Co$_3$NiSi$_8$ (Cmmm) by DFT (PBE) -> average DOS within approximately ±0.4 eV of the Fermi level 0.282 states/eV per atom
Fe$_3$GaB (Pm$\bar{3}$m), no spin by SCAN (remark: doubtful) -> average DOS within approximately ±0.4 eV of the Fermi level 1.344 states/eV per atom
Sc$_2$TaNbRu$_4$Si$_4$ (Pm), +1.12% shear strain between [001] and [100] by SCAN -> average DOS within approximately ±0.4 eV of the Fermi level 0.473 states/eV per atom
VNbO$_4$ (I$\bar{4}$m2), no spin by DFT (PBEsol) -> average DOS within approximately ±0.4 eV of the Fermi level 0.462 states/eV per atom
CrRe$_2$O$_9$ (P4/mmm) by WC -> average DOS within approximately ±0.4 eV of the Fermi level 0.235 states/eV per atom
CoNi$_3$Si$_2$ (P2$_1$/m), +3.6% biaxial strain in the (001) plane by DFT-LDA -> average DOS within approximately ±0.4 eV of the Fermi level 0.532 states/eV per atom, E(ε) − E(0) 28.00 meV atom⁻¹, average in-plane stress (σ$_{xx}$ + σ$_{yy}$)/2 (tensile > 0) 11.27 GPa
ZrTi$_6$PtSi$_8$ (Pm), +2.25% uniaxial strain along [001], other dimensions held by r2SCAN meta-GGA -> average DOS within approximately ±0.4 eV of the Fermi level 0.477 states/eV per atom, E(ε) − E(0) 3.022 meV atom⁻¹, uniaxial stress (tension positive) 3.015 GPa
AuAg$_9$InGe (Pm), on the lattice of AuAg9InSn by DFT (PBE) -> average DOS within approximately ±0.4 eV of the Fermi level 0.300 states/eV per atom
WMoN$_2$ (P3m1) by r2SCAN meta-GGA -> average DOS within approximately ±0.4 eV of the Fermi level 0.361 states/eV per atom
Ti$_3$NbO$_8$ (P2/m), +3% biaxial strain in the (100) plane, other dimensions held by GFN1-xTB (tight binding) -> average DOS within approximately ±0.4 eV of the Fermi level 0.317 states/eV per atom, E(ε) − E(0) 15.19 meV atom⁻¹, average in-plane stress (σ$_{xx}$ + σ$_{yy}$)/2 (tensile > 0) 8.082 GPa
WRu$_3$O$_8$ (Pmmm), +1% biaxial strain in the (001) plane, other dimensions held by r2SCAN meta-GGA -> average DOS within approximately ±0.4 eV of the Fermi level 0.683 states/eV per atom, E(ε) − E(0) 4.427 meV atom⁻¹, average in-plane stress (σ$_{xx}$ + σ$_{yy}$)/2 (tensile > 0) 6.927 GPa
LaSb$_2$ (lanthanum diantimonide) (Cmce) by LAK (remark: doubtful) -> average DOS within approximately ±0.4 eV of the Fermi level 0.340 states/eV per atom
Nb$_5$P$_6$ (P6$_3$/mcm), +1.5% biaxial strain in the (0001) plane by DFT (PBE) -> average DOS within approximately ±0.4 eV of the Fermi level 0.462 states/eV per atom
Mn$_3$Co$_3$N$_8$ (R$\bar{3}$m) by DFT (PBE) -> average DOS within approximately ±0.4 eV of the Fermi level 0.653 states/eV per atom, spin polarization ratio near the Fermi energy -9.62 %, largest on-site spin moment 2.193 Bohr magnetons
ZrTa$_3$Nb$_4$N$_8$ (P3m1), +0.75% biaxial strain in the (0001) plane by WC -> average DOS within approximately ±0.4 eV of the Fermi level 0.247 states/eV per atom
AlB2N3 (P3m1) by r2SCAN meta-GGA (remark: doubtful) -> average DOS within approximately ±0.4 eV of the Fermi level 0.169 states/eV per atom
Pt$_2$Si (diplatinum silicide) (Pnma), on the lattice of Ni2Si by DFT (PBEsol) -> average DOS within approximately ±0.4 eV of the Fermi level 0.262 states/eV per atom
ZrNb2Mo3N6 (P3m1) by r2SCAN meta-GGA -> average DOS within approximately ±0.4 eV of the Fermi level 0.375 states/eV per atom
Co$_4$Ge$_7$Si (C2), +1.5% uniaxial strain along [100] by r2SCAN meta-GGA -> average DOS within approximately ±0.4 eV of the Fermi level 0.383 states/eV per atom
Ta$_2$Pt$_3$SSe$_9$ (P3m1) by rVV10 -> average DOS within approximately ±0.4 eV of the Fermi level 0.376 states/eV per atom
Hf7ZrC8 (C2/m) by DFT (PBEsol) -> average DOS within approximately ±0.4 eV of the Fermi level 0.147 states/eV per atom
Fe$_{13}$Ni$_3$ (P4/mmm) by DFT (PBEsol) -> average DOS within approximately ±0.4 eV of the Fermi level 1.065 states/eV per atom, spin polarization ratio near the Fermi energy -27.98 %, largest on-site spin moment 2.514 Bohr magnetons
MnP-type iridium monosilicide by revTPSS -> average DOS within approximately ±0.4 eV of the Fermi level 0.389 states/eV per atom
Ti$_2$TaVO$_8$ (Pmm2) by WC -> average DOS within approximately ±0.4 eV of the Fermi level 0.297 states/eV per atom, spin polarization ratio near the Fermi energy 51.56 %, largest on-site spin moment 1.278 Bohr magnetons